Calculated properties

r2SCAN with HSE06's shift predicts that a-ZrYOx (Zr:Y = 76:24) (remark: a learned potential made the glass) has a calculated Tauc gap of 5.190 eV and a refractive index at 633 nm of 2.122.
r2SCAN+rVV10 predicts that amorphous silicon zirconium oxide (Zr/(Si+Zr) = 0.11) (remark: a learned potential made the glass; the cells have voids) has a mean Born charge (O) of -1.70 e, a mean Born charge (Si) of 3.30 e and a mean Born charge (Zr) of 4.13 e.
a learned potential predicts that amorphous Si59Y34Al7 oxide has a density of 3.312 g/cm³, a number density of 72.019 atoms/nm³ and a mean coordination of the cations of 4.867.
r2SCAN+rVV10 predicts that a-SiZnOx (Si:Zn = 83:17) (remark: a learned potential made the glass; the cells have voids) has a harmonic heat capacity (100 K) of 0.261 J/(g K), a harmonic heat capacity (150 K) of 0.396 J/(g K), a harmonic heat capacity (200 K) of 0.508 J/(g K), a harmonic heat capacity (250 K) of 0.601 J/(g K), a harmonic heat capacity (300 K) of 0.680 J/(g K) and a harmonic heat capacity (400 K) of 0.799 J/(g K).
r²SCAN predicts that amorphous Fe–Co–Si–B alloy (61 at.% Fe, 16 at.% Co, 11 at.% Si and 12 at.% B) (remark: a learned potential made the glass) has a density of 7.277 g/cm³, a mean coordination of 12.34, a mean bond length of 2.500 Å and a formation energy of -0.039 eV/atom.
r2SCAN+rVV10 gives amorphous Sn58In24Mg18 oxide (remark: a learned potential made the glass) a density of 6.27 g/cm³.
r2SCAN+rVV10 gives a-Si-Zr-O-N (cation ratio Si:Zr = 75:25, N/(N+O) = 0.4) (remark: a learned potential made the glass) an electronic dielectric constant of 3.66 and a static dielectric constant of 9.90.
HSE predicts that Re on Ta's site in amorphous Ta2O5 (remark: this method missed its lab check; a learned potential made the glass) has a standard deviation over sites of the vertical level above valence band (charge +2 to +1) of 0.29 eV, a standard deviation over sites of the vertical level above valence band (charge +1 to +2) of 0.18 eV, a standard deviation over sites of the vertical level above valence band (charge +1 to 0) of 0.20 eV, a standard deviation over sites of the vertical level above valence band (charge 0 to +1) of 0.21 eV, a standard deviation over sites of the vertical level above valence band (charge 0 to -1) of 0.15 eV and a standard deviation over sites of the vertical level above valence band (charge -1 to 0) of 0.15 eV.